harmonic transition-state theory on r²SCAN+rVV10//rev-vdW-DF2 run on reaction Al(hfac)(CH3)* → Al(CH3)* + hfac* on Rh(211), hfac: hexafluoroacetylacetonate (remark: the same calculation in rev-vdW-DF2 missed its lab check on barriers; the slab's lower magnetic state isn't used) finished: log10 of the forward rate constant in s⁻¹ at 200 °C = -1.4, log10 of the forward rate constant in s⁻¹ at 300 °C = 1.3, log10 of the forward rate constant in s⁻¹ at 400 °C = 3.2, 300 °C reverse rate constant per site at unit coverages, log10(k/s⁻¹) = 6.9
r²SCAN on r²SCAN+rVV10 geometries run on 2H-WSe₂ (space group P63/mmc) with Nb replacing 4.17% of the W atoms (6.7×10²⁰ cm⁻³), layered bulk crystal, periodically repeated neutral dopants, lattice parameters fixed at the undoped r2SCAN+rVV10 values (remark: not checked against measurements) finished: spin-orbit-induced change in the band-filling energy Ev − EF of the undoped host at equivalent rigid-band hole doping = -0.056 eV